third transition state in the aqueous cleavage of the Si-N bond of Si(CH3)(NH2)2-NHSiH3 (a cluster model of SiCN) by F⁻ with NH4⁺, 3 further explicit waters, etchant at 1 mol/L, its parts already together, associative path; at this point: H transfer / ωB97M-V/SMD//B3LYP-D4 / Si-N Wiberg bond order (bond to the leaving group) 0.48 / intrinsic atomic orbital charge on the central Si 1.67 e / intrinsic atomic orbital charge on the leaving N -1.07 e
third intermediate in the aqueous cleavage of the Si-N bond of SiF2-NH in the ring SiF2NH(SiH2NH)3 (a cluster model of silicon nitride) by water, 3 further explicit waters, in pure water, associative path; at this point: adduct / ωB97M-V/SMD//B3LYP-D4 / Si-N Wiberg bond order (bond to the leaving group) 0.53 / intrinsic atomic orbital charge on the central Si 1.89 e / intrinsic atomic orbital charge on the leaving N -0.97 e / Si-O Wiberg bond order (new bond) 0.75
the second transition state in the aqueous cleavage of the Si-N bond of Si(OH)F2-NHSiH3 (a cluster model of silicon nitride) by H2F3⁻, 3 further explicit waters, etchant at 1 mol/L, associative path; at this point: 2 H transfers / ωB97M-V/SMD//B3LYP-D4 / Si-N Wiberg bond order (bond to the leaving group) 0.61 / intrinsic atomic orbital charge on the central Si 1.97 e / intrinsic atomic orbital charge on the leaving N -1.08 e
the intermediate in the aqueous cleavage of the Si-N bond of Si(OH)-NH at a corner of the cage Si4(NH)6, whose other corners bear H (a cluster model of silicon nitride) by F⁻, 3 further explicit waters, etchant at 1 mol/L, associative path; at this point: adduct / ωB97M-V/SMD//B3LYP-D4 / Si-N Wiberg bond order (bond to the leaving group) 0.57 / intrinsic atomic orbital charge on the central Si 1.76 e / intrinsic atomic orbital charge on the leaving N -1.16 e / Si-F Wiberg bond order (new bond) 0.40
SiF3-N(SiH3)2 Si3N4 model cluster at the second transition state of its Si-N bond hydrolysis in pure water, 2 further explicit waters, in pure water, associative path; at this point: Si-O forms / ωB97M-V/SMD//B3LYP-D4 / Si-N Wiberg bond order (bond to the leaving group) 0.71 / intrinsic atomic orbital charge on the central Si 1.97 e / intrinsic atomic orbital charge on the leaving N -1.35 e / Si-O Wiberg bond order (forming bond) 0.07
TS2 (Si–N hydrolysis assisted by NH3, SiCN model cluster Si(CH3)3-NHSiH3, aqueous phase), 3 further explicit waters, etchant at 1 mol/L, associative path; at this point: Si-N breaks and H transfer / ωB97M-V/SMD//B3LYP-D4 / Si-N Wiberg bond order (bond to the leaving group) 0.45 / intrinsic atomic orbital charge on the central Si 1.46 e / intrinsic atomic orbital charge on the leaving N -1.10 e
second intermediate that forms as HF cleaves the Si–N bond of an aqueous Si(NH2)2(OH)-NHSiH3 cluster representing silicon nitride, 2 further explicit waters, etchant at 1 mol/L, associative path; at this point: adduct / ωB97M-V/SMD//B3LYP-D4 / Si-N Wiberg bond order (bond to the leaving group) 0.77 / intrinsic atomic orbital charge on the central Si 1.79 e / intrinsic atomic orbital charge on the leaving N -1.18 e
first intermediate in the aqueous cleavage of the Si-N bond of Si(NH2)2-NH in the ring Si(NH2)2NH(SiH2NH)3 (a cluster model of silicon nitride) by HF2⁻, 3 further explicit waters, etchant at 1 mol/L, associative path; at this point: adduct / ωB97M-V/SMD//B3LYP-D4 / Si-N Wiberg bond order (bond to the leaving group) 0.71 / intrinsic atomic orbital charge on the central Si 1.74 e / intrinsic atomic orbital charge on the leaving N -1.18 e / Si-F Wiberg bond order (new bond) 0.43